Within ωB97M-V//r²SCAN+rVV10, the reaction Al* + 3 F* + 3 NH3(g) → Al vacancy + Al(NH2)3(g) + 3 HF(g) at a top Al atom (originally bonded to 3 O and 3 F) on fluorinated α-Al₂O₃(0001), θ(F) = 15.3 nm⁻² (1.37 nm² cell) (remark: r2SCAN+rVV10 missed its lab check on which materials etch) is found to have an overall reaction energy per removed atom of 7.60 eV.
Within r²SCAN+rVV10, the band of the O-H stretch of hydrogen-bonded OH bonded to Hf and Si (one mode per cell) at the reacting site before the step O-HfCl3* + iPrOH → O-HfCl2(OiPr)* + HCl (earlier: HfCl4 binds at O-H and loses Cl as HCl) on α-cristobalite SiO2(101) with 4.9 single silanols per nm² (1.6 nm² cell) (remark: such values missed their lab check in r2SCAN+rVV10) is found to have a harmonic frequency of 3537 cm-1 and a ν̃_harm with H replaced by ²H of 2576 cm-1.
The reaction NH3 → NH2* + H* (dissociative adsorption) on pristine InAs(110) surface (1.57 nm² cell) was studied in r²SCAN+rVV10, where its Bader partial charge of the reacting indium atom at the transition state equals 1.02 e, its Bader partial charge of the reacting arsenic atom at the transition state equals -0.53 e, its Bader partial charge of the reacting nitrogen atom at the transition state equals -1.23 e and its Bader partial charge of the reacting hydrogen atom at the transition state equals 0.04 e.
An O atom (bonded to 2 In and 1 Zn; 2.63 Å from the defect) at an O vacancy holding one H (charge +1; as H on metal; the missing O was bonded to 3 In and 1 Zn; nearest metals In at 2.1 Å, Zn at 2.4 Å, In at 2.6 Å, In at 2.7 Å and In at 3.0 Å) in amorphous ternary oxide containing indium and zinc in a mole ratio of 2 to 1 was studied in r2SCAN meta-GGA (remark: not checked against measurements; a learned potential made the glass; includes a lasting rearrangement of the glass; without the cell's charged background, about 0.2 eV higher per unit of positive charge; with the core hole its sign may differ), where its O 1s binding energy shift in the initial-state approximation, relative to the O mean in the pristine film equals 0.06 eV and its defect-induced initial-state shift in the O 1s binding energy of the same atom equals -0.11 eV.
polar orthorhombic (Pca21) HfO2 with Er on 6.25% of the cation sites and compensating vacancies on 1.56% of the O sites ((001) film at 0% biaxial strain, one quasi-random Hf30Er2O63 cell, uniform polarization reversal with the polar and spacer layers swapping roles) was studied in r2SCAN meta-GGA (remark: not checked against measurements), where its end-point energy difference of the switching path (final minus initial) at fixed dopant arrangement equals 15.3 meV per formula unit and its Psp (half the switching charge along c) equals 47.4 μC cm⁻².
An O atom (bonded to 4 Hf at 2.06 to 2.65 Å; 2.5 Å from the defect's centre; 5.2 Å into the amorphous HfO2 from the interface) at interstitial H (charge +1; 4.0 Å into the amorphous HfO2 from the interface) in a stack of amorphous HfO₂ film on amorphous SiO₂ was studied in HSE06 ΔSCF (remark: atoms' shifts narrowly missed their lab check; one small model of the interface; includes a wider rearrangement of the stack), where its O 1s binding energy shift relative to the average inside the defect-free amorphous HfO₂ equals -0.25 eV.
The etch step (*Ge)GeCl3 + *Si-Cl → *Ge-*Si + GeCl4(g), where the two that stay were already bonded before the step (GeCl4 leaving, with a neighbour's Cl; once the site has reacted with 2 HCl) on Si0.5Ge0.5(100)-(2×1), with one Cl on each dimer atom (at the Ge that starts bonded to Cl at 2.15, Cl at 2.15, Cl at 2.16 and Ge at 2.49 Å, whose 2.49 Å bond breaks, 1.22 nm² cell) was studied in rev-vdW-DF2//r²SCAN+rVV10 (remark: r2SCAN+rVV10 missed its lab check on barriers; a better way to the gas may need less; includes the strain of a crowded layer; one random arrangement of the alloy), where its effective activation energy Ea,eff (largest rise from any state to any subsequent state, desorption included) equals 1.75 eV.
Ta on Hf's site next to interstitial H in monoclinic HfO2 (space group P21/c) (net spin 1 μB at charge +1 and 0 μB at charge 0, in a metastable form at charge +1) was studied in HSE06 hybrid DFT (remark: one charge is never the lowest (negative U)), where its (1+/0) donor level above the valence band equals 2.95 eV and its (1+/0) donor level below the conduction band equals 2.77 eV.
Within rev-vdW-DF2, the reaction SiHF2* → SiHF* + F* on Si/Ti-terminated Ti5Si3(0001) (remark: the program warned about an electronic state; the barrier may be too low, as DFT didn't follow the whole path) is found to have a F-Si separation at the saddle point for the dissociating bond of 2.34 Å, an imaginary frequency of the transition state (magnitude, rigid slab) of 140 cm-1, a Bader charge on the adsorbate in the transition state (net) of -1.12 e and a change in forward activation energy on including zero-point energy of -0.03 eV.
An ordered monolayer of the carboxylic acid C11H5F17O2 (R-COOH → RCOO* + ½ H2, R = 1H,1H,2H,2H-perfluorodecyl) on clean niobium (110) surface was studied in rev-vdW-DF2 (remark: not checked against measurements; a small difference, which magnifies errors; at one density or more, a carboxylate has bent over, and binds through its carbon too), where its energy change per molecule added on taking the packing density from 2.61 to 3.26 per nm² (negative if energy is released) equals -4.6 eV and its energy change per molecule added on taking the packing density from 3.26 to 3.72 per nm² (negative if energy is released) equals -2.9 eV.
A Ga atom (bonded to 4 O at 1.93 to 2.12 Å; 1.5 Å from the defect's centre; 1.8 Å into the amorphous InGaZnO4 from the interface) at an O vacancy (charge 0; 0.9 Å into the amorphous InGaZnO4 from the interface) in a stack of amorphous HfO2 on amorphous InGaZnO4 was studied in r²SCAN ΔSCF on HSE06 geometries (remark: atoms' shifts narrowly missed their lab check; one small model of the interface), where its Ga 2p binding energy shift with respect to the same atom without the defect equals -0.46 eV.
the reaction Rh(CH2CHCH2)(CO)2* → Rh(CH2CCH2)(CO)2* + H* on Si-terminated MnP-type RhSi(011) (axes b < a < c) precovered with 3.8 CH2CHCH2 per nm² (1.58 nm² cell) was studied in rev-vdW-DF2 (remark: this method missed its lab check on clean surfaces' barriers; the layer has a lower arrangement that the search missed; the surface itself rearranges; the barrier may be too low, as DFT didn't follow the whole path), where its activation energy (Ea) relative to the adsorbed reactant state equals 1.49 eV and its transition-state destabilisation relative to the clean surface, both energies referenced to the gas (positive = less stable) equals 0.79 eV.